DFT results

r²SCAN+SOC predicts that Ge3Se2I2 (C2/m) has a spin splitting of the valence band of 0.00 meV, a coefficient α of the SOC-induced valence-band spin splitting of 0.00 eV Å, a conduction band spin-splitting energy of 0.00 meV and a linear spin-splitting coefficient of the conduction band of 0.00 eV Å.

DFT (r2SCAN) predicts that MnCo2 (I4/mmm) has a mean Bader effective charge Q_B of Mn of 0.45 e and a mean Bader effective charge Q_B of Co of -0.22 e.

r²SCAN+rVV10 shifted to the HSE06 gap gives (H3O)F (Pnma) a long-wavelength refractive index of 1.40, an ε_∞ of 1.97, a RI at 589 nm of 1.41, a static electronic birefringence of 0.066, a birefringence (λ = 589 nm) of 0.067 and an Abbe number V_d of 120.

r²SCAN+U gives BaSr2Fe2O6 (I4/mmm) a Ba 5p PDOS per atom integrated over occupied states of 5.9, a centroid of the occupied Ba 5p PDOS (E_VBM = 0) of -10.85 eV, a Fe 3d PDOS per atom integrated over occupied states of 5.8, a centroid of the occupied Fe 3d PDOS (E_VBM = 0) of -5.22 eV, an O 2p PDOS per atom integrated over occupied states of 5.3 and a centroid of the occupied O 2p PDOS (E_VBM = 0) of -2.10 eV.

DFT (r2SCAN) gives Y2ZrZn6 (P6/mmm) a real part of the relative permittivity at 633 nm of -5.6 and an Im(ε) at 633 nm of 14.

r²SCAN+rVV10 gives Rb2LiGdCl6 (Fm-3m) a theoretical band gap of 4.31 eV.

r²SCAN+SOC predicts that Ca8AuBi5 (I-4) has a spin splitting of the valence band of 20 meV, a coefficient α of the SOC-induced valence-band spin splitting of 0.28 eV Å and a conduction band spin-splitting energy of 360 meV.

r²SCAN+U predicts that Ra2CuPoO6 (I4/mmm) has an energy above the ground-state hull of 10 meV per atom, a crystal density of 9.04 g cm⁻³ and a formation enthalpy with spin-orbit coupling of -1.725 eV/atom.

DFT (r2SCAN) predicts that SrMg2Zn2 (C2/m) has an optical reflectivity R at 450 nm of 64 %, an optical reflectivity R at 550 nm of 59 %, an optical reflectivity R at 633 nm of 62 % and an optical reflectivity R at 650 nm of 62 %.

DFT (r2SCAN) predicts that FrRb5F6 (C2/m) has a Rb 4p PDOS per atom integrated over occupied states of 6.0, a centroid of the occupied Rb 4p PDOS (E_VBM = 0) of -7.63 eV, a F 2p PDOS per atom integrated over occupied states of 5.8 and a centroid of the occupied F 2p PDOS (E_VBM = 0) of -0.48 eV.

DFT (r2SCAN) gives La3FeC4 (C2/m) a stiffness coefficient c44 of 53.3 GPa, a stiffness coefficient c55 of 42.3 GPa, a stiffness coefficient c66 of 17.4 GPa, a stiffness coefficient c15 of -34.9 GPa, a stiffness coefficient c25 of 11.9 GPa and a stiffness coefficient c35 of 15.8 GPa.

DFT (r2SCAN) gives MgNi3Si2 (P6/mmm) a Ni 3d PDOS per atom integrated over occupied states of 8.9, a barycentre of the filled part of the Ni 3d band referenced to the Fermi energy of -2.45 eV, a Si 3p PDOS per atom integrated over occupied states of 3.2 and a barycentre of the filled part of the Si 3p band referenced to the Fermi energy of -4.65 eV.

DFT (r2SCAN) gives BaPt2Ga5 (Immm) an optical reflectivity R at 450 nm of 52 %, an optical reflectivity R at 550 nm of 64 %, an optical reflectivity R at 633 nm of 67 % and an optical reflectivity R at 650 nm of 66 %.

DFT (r2SCAN) gives ScZnInGa (Pmmm) (remark: metallic, and in good metals electrons carry most of the heat) a Pugh's ratio B/G of 1.46, a longitudinal speed of sound of 4.83 km/s, a shear-wave speed c_s of 2.89 km/s, a Debye sound velocity v_D of 3.19 km/s, a Debye temperature of 360 K and a κ_min of 0.85 W/mK.

DFT (r2SCAN) predicts that Ni5Pd4 (I4/mmm) has a logarithmic volume derivative of the magnetic moment of 0.69 and a bulk modulus of 193 GPa.

DFT (r2SCAN) gives Sc8Ge3BiTe4 (R-3m) a width of the hyperbolic region of 0.00 eV and an avg. Im ε_inter for λ from 800 to 2500 nm of 9.0.

DFT (r2SCAN) gives Ca2Bi2O5 (P21/c) an n-type DOS effective mass of 1.8 m_e, an effective density of states in the conduction band at 300 K of 6.2e+19 cm^-3, a splitting between the lowest and second-lowest conduction bands of 1.00 eV, a hole effective mass m_p* of 1.0 m_e, a density of states effective mass of holes of 1.1 m_e and a N_v at 300 K of 2.7e+19 cm^-3.

DFT (r2SCAN) predicts that Ag2IrF7 (C2/c) has an energy above the ground-state hull of 70 meV per atom, a cohesive energy E_c of 3.35 eV/atom, a crystal density of 6.49 g cm⁻³ and a formation enthalpy with spin-orbit coupling of -1.469 eV/atom.

r²SCAN+rVV10 gives BaCaS2 (P63/mmc) an n-type DOS effective mass of 1.4 m_e, an effective density of states in the conduction band at 300 K of 4.1e+19 cm^-3, a splitting between the lowest and second-lowest conduction bands of 0.64 eV, a hole effective mass m_p* of 0.60 m_e, a density of states effective mass of holes of 0.71 m_e and a N_v at 300 K of 1.5e+19 cm^-3.

DFT (r2SCAN) gives Ag2HgCdF8 (F222) a mean Bader effective charge Q_B of Ag of 1.28 e, a mean Bader effective charge Q_B of Hg of 1.39 e, a mean Bader effective charge Q_B of Cd of 1.55 e and a mean Bader effective charge Q_B of F of -0.69 e.

r²SCAN+rVV10 predicts that Ag3TiTe4 (P-43m) has a nearest-neighbour Ti–Te distance of 2.69 Å and a nearest-neighbour Ag–Te distance of 2.73 Å.

DFT (r2SCAN) predicts that triclinic europium borate has a nearest-neighbour B–O distance of 1.35 Å and a nearest-neighbour Eu–O distance of 2.26 Å.

r²SCAN+U+rVV10 shifted to the HSE06 gap gives PbCd2MnCl8 (P2/m) a long-wavelength refractive index of 1.93, an ε_∞ of 3.72, a RI at 589 nm of 1.98, a static electronic birefringence of 0.049, a birefringence (λ = 589 nm) of 0.053 and an Abbe number V_d of 26.

DFT (r2SCAN) gives Zn3Rh3O8 (R-3m) a stiffness coefficient c11 of 302 GPa, a stiffness coefficient c12 of 158 GPa, a stiffness coefficient c13 of 137 GPa, a stiffness coefficient c33 of 250 GPa, a stiffness coefficient c44 of 49.8 GPa and a stiffness coefficient c14 of 7.7 GPa.

r²SCAN+U predicts that CeAl(BO3)2 (R-3) has a m_e* of 6.70 m_e.

DFT (r2SCAN) gives ScRuAl2 (P21/m) an avg. Im ε_inter for λ from 800 to 2500 nm of 32.

r²SCAN shifted to the HSE06 gap predicts that Ca2ZrS4 (Pbam) has a theoretical blueshift of the absorption onset from the bandgap of 0.41 eV, a direct-transition absorption onset at α = 10 × 10⁴ cm⁻¹ of 3.01 eV, a direct absorption coefficient at 589 nm of 0.00 per μm and a η_max of an ideal 0.5 μm thick solar cell (direct transitions only) of 10.8 %.

r²SCAN+rVV10 predicts that SrSnAs (P4/nmm) has a ΔE_f of -0.91 eV/atom.

r²SCAN+rVV10 predicts that C13H14Cl2N4OZn (P2/c) has a volume of 10.1 Å³ per atom.

hybrid DFT (HSE06) gives ErYO2Br2 (P4mm) (remark: 4f levels left out) a theoretical band gap of 5.58 eV.

DFT (r2SCAN) gives La4O4Te3 (Amm2) a slope of E_g versus pressure of -5.1 meV/GPa, a theoretical derivative of the band gap with respect to ln V of 0.36 eV and a bulk modulus of 71.4 GPa.

DFT (r2SCAN) predicts that Ca4Pt2In5 (P2/m) has a nearest-neighbour Pt–In distance of 2.81 Å, a nearest-neighbour Ca–Pt distance of 2.90 Å and a smallest indium–indium separation d_min of 2.97 Å.